YCaON (P4/mmm, tetragonal) by r2SCAN => average QTAIM charge of Ca 1.48 e, average QTAIM charge of Y 2.01 e, average QTAIM charge of O -1.52 e, average QTAIM charge of N -1.98 e
InTbO₃ (P6₃cm, hexagonal) by r2SCAN => average QTAIM charge of Tb 2.21 e, average QTAIM charge of In 1.90 e, average QTAIM charge of O -1.37 e
Y2S (P-3m1) by r2SCAN+rVV10 => average QTAIM charge of Y 0.93 e, average QTAIM charge of S -1.81 e
C₇H₁₇NO₇S (P1̄, triclinic) by r2SCAN+rVV10 => average QTAIM charge of C 0.36 e, average QTAIM charge of H 0.25 e, average QTAIM charge of O -1.29 e, average QTAIM charge of N -1.12 e, average QTAIM charge of S 3.33 e